First-principles data

* RuTi in Pm-3m, Os migration by the vacancy mechanism, on Ru's site, paired with a vacancy of Ru: RPBE on r²SCAN geometries (remark: the same calculation in r2SCAN missed its lab check) Q at fixed vacancy concentration 4.74 eV
* Si2Cl6* → SiCl2SiCl3* + Cl* elementary reaction on Si-terminated IrSi ((011) facet, axes b < a < c) with an F precoverage of 5.1 per nm², simulation cell of 1.57 nm² in the surface plane: optB88-vdW//rev-vdW-DF2 (remark: the same calculation in rev-vdW-DF2 missed its lab check on clean surfaces' barriers; the saddle has no imaginary mode on a rigid slab; it binds differently on the clean surface) ETS(covered) − ETS(clean), both relative to the gas phase 0.72 eV
* hydroxylated anatase TiO2(001), with 4.7 terminal OH per nm², surface Ti atom (bonded to 5 O, and to O of the adsorbate; 1.6 Å below the adsorbate-free surface's top heavy atom) beside intact adsorbed O3, coverage 0.78 per nm²: PBEsol ΔSCF on r²SCAN+rVV10 geometries (remark: the real surface's full reconstruction is left out; less sure for a transition metal in a compound) Ti 2p3/2 CLS relative to the substrate component 0.00 eV
* h-BN in No. 194, Al_B-O_N complex, experimental lattice constants, q = -1: r2SCAN meta-GGA average Bader charge of 2 N atoms 3.3 Å from the defect center -2.23 e, q_Bader(N) for one atom 3.4 Å from the defect center -2.22 e, average Bader charge of 2 N atoms 3.6 Å from the defect center -2.21 e, average Bader charge of 2 B atoms 4.4 Å from the defect center 2.21 e
* rupture of the Si–N bond of SiH(OH)2-NHSiH3 (a molecular model of silicon nitride) by the HF2⁻ anion together with the NH4⁺ cation in water, extra explicit H2O: 3, etchant: 1 mol/L, preassociated, mechanism: associative: ωB97M-V/SMD//B3LYP-D4 (remark: this method missed its lab check) Gibbs free energy change from the separated reactants to the product complex at 25 °C -20.9 kJ mol⁻¹
* non-crystalline In-Zn oxide of metal composition In:Zn = 1:1, O atom (of a hydroxyl; neighbours Zn at 2.05 Å (which has 5 O), Zn at 2.05 Å (4 O); H at 0.974 Å; 0.97 Å from the defect) at interstitial H (charge -1; as a hydroxyl; nearest metals Zn at 2.5 Å, Zn at 2.7 Å, In at 2.8 Å, In at 2.8 Å and In at 3.0 Å): HSE06 on r²SCAN geometries (remark: such values missed their lab check; a learned potential made the glass; it may ionize in a larger cell; metals trap two of the electrons, and in HSE06 such forms are almost never as stable as charge +1) ¹⁷O quadrupolar coupling constant C_Q -6.43 MHz, ηQ 0.28
* Si2N2O-on-silicon system with (001) substrate orientation, O atom (bonded to 2 Si at 1.58 to 1.61 Å with an angle of 147°; 3.0 Å from the defect's centre; 2.6 Å into the amorphous Si2N2O from the interface) at a Si dangling bond (backed by two N and one O) with added F (charge 0; 3.2 Å into the amorphous Si2N2O from the interface) in a stack: PBEsol ΔSCF on HSE06 geometries (remark: atoms' shifts narrowly missed their lab check; one small model of the interface) O 1s core-level shift with respect to the mean binding energy in the interior of a-Si2N2O without the defect -0.12 eV, O 1s core-level shift in the initial-state approximation, relative to the average for atoms inside the amorphous Si2N2O in the absence of the defect -0.12 eV, total minus initial-state O 1s BE shift, both measured from the mean line inside the amorphous Si2N2O with the defect absent 0.00 eV
* m-O2Zr, La_Zr-Y_Zr complex, charge state 0: r2SCAN meta-GGA q_Bader(Zr) for one atom 4.7 Å from the defect center 2.63 e, Bader charge on a single O atom at 5.1 Å from the defect centre, the lower of 2 distinct values there -1.35 e, Bader charge of one O atom 5.1 Å from the defect center (higher value of the 2 types at that distance) -1.29 e
* non-crystalline In-Zn oxide of metal composition In:Zn = 2:1, In atom (bonded to 6 O; 3.94 Å from the defect) at interstitial H (charge +1; as a hydroxyl; nearest metals Zn at 2.4 Å, Zn at 2.5 Å, In at 2.6 Å, Zn at 2.6 Å and Zn at 3.0 Å): r2SCAN meta-GGA (remark: such values missed their lab check, which had only other elements; a learned potential made the glass) nuclear quadrupole interaction constant C_Q(¹¹⁵In) -232 MHz, ηQ 0.31
* bare Cu(111), O atom (bonded to C and Ti) of intact adsorbed Ti(OiPr)4, coverage 0.67 per nm²: RPBE ΔSCF on r²SCAN+rVV10 geometries (remark: its lab check passed, but had no case like this; the hole is probably overscreened in this small cell; a charge-transfer final state, so the main line may lie higher) O 1s binding energy (referenced to the Fermi level, calibrated to one measured line) 532.25 eV
* (-111) HfF4, reaction Hf(C2H5)2* + F* + Zn(C2H5)2(g) → Hf(C2H5)3* + ZnF(C2H5)(g) at a top Hf atom (originally bonded to 6 F), lateral cell area of 1.78 nm²: HSE06-D3(BJ)//r²SCAN+rVV10 (remark: not checked against measurements) ligand uptake energy (negative = exothermic) 1.83 eV
* bare Mo(110), band of the C-H stretch of CH2 bonded to two Mo and O (the higher in wavenumber of 2 such; one mode per cell) at the reacting site after the step OMe* → H2C=O* + H* (earlier: OMe is adsorbed alone), 1.1 nm² cell: DFT (PBEsol) (remark: such values missed their lab check in r2SCAN+rVV10; the product may have lower forms) harmonic frequency ω 2942 cm-1